formula & symmetry & functional & remark & result \\
\hline
LaSb3O8 & Cm & GGA-PBEsol & - & ΔHf -1.91 eV per atom \\
Ga1 In1 N1 Sb1 & Pmm2 & SevenNet-0 (machine-learned potential) & doubtful: it relaxed to a cell whose proportions differ from the given one's by over 8% & cell volume per atom 22.6 A^3/atom \\